Simulation summary

crystal, space group, functional, lowest q = 0 optical phonon frequency ν_opt (minus sign if imaginary) [cm-1]
Ga2AlPAs2, P3m1, PBEsol, 55.92
TaNbP4, Cm, PET-MAD-S 1.6 (machine-learned potential), 145.8
Ba2SrSi6, P-3m1, PET-OMat-S (machine-learned potential), 62.38
TiNiSi, F-43m, PET-OMat-S (machine-learned potential), 292.8
NbMoCN, P3m1, SevenNet-0 (machine-learned potential), 71.28
BaCd2CTe, P3m1, PBE, 60.49
GaAl3AsSb3, R3m, PBE, 41.83
In6Te2Se3S, Cm, PET-OMAD-S+D3(BJ) (machine-learned potential), 30.53
In2Ga2SSe3, Cm, PET-OMAD-S+D3(BJ) (machine-learned potential), 40.31
WMoSe3Te, C2/m, SevenNet-l3i5+D3(BJ) (machine-learned potential), 16.63
InGaAlAs3, P3m1, PBE, 43.81
Ti3Pt3Ge2Si, P3m1, PBE, 69.04
HFeSe2, Pnma, SevenNet-0 (machine-learned potential), 48.06
In2Al3AsSb4, R3m, MACE-MPA-0 (machine-learned potential), 27.87
MgCd2ZnO4, P3m1, MACE-MPA-0 (machine-learned potential), 38.25
Ta2MoCo, Fm-3m, PET-OMat-S (machine-learned potential), 144.8